Computed values

Crystal	System	Functional	Remark	Result
S substituting for Mo at the coincidence interface of tetragonal MoSi2(110) with N-terminated WC-type TaN(0001)	substituting on the most compressed Mo site, one solute atom per 0.71 nm², matched at 4:9 surface cells, rotated by 0.1°, TaN strained by 2.8% and 2.5%	r²SCAN	not checked against measurements; an idealized interface, with no sites tried inside the TaN	segregation energy from a substitutional site in bulk MoSi2 (negative if bound) -4.66 eV
As occupying Si sites at the coincidence-lattice interface of tetragonal MoSi<sub>2</sub>(110) against Ti-terminated TiN(111)	most compressed Si site, solute density 1/0.71 nm⁻², coincidence cell 4:9, twist 0.1°, ε(TiN) = 0.9%, 0.6%	r²SCAN	not checked against measurements; an idealized interface, with no sites tried inside the TiN	segregation energy from a substitutional site in bulk MoSi2 (negative if bound) -0.31 eV
Cl substituting for Si at the coincidence interface of tetragonal MoSi2(110) with O-terminated α-quartz SiO2(0001)	one solute atom per 1.59 nm², matched at 9:7 surface cells, rotated by 19°, SiO2 strained by 4.4% and 4%	r²SCAN	not checked against measurements; an idealized interface, with no sites tried inside the SiO2; the partner has distorted; the solute relaxes over 1 Å off that site	segregation energy from a substitutional site in bulk MoSi2 (negative if bound) (most stable site) -4.25 eV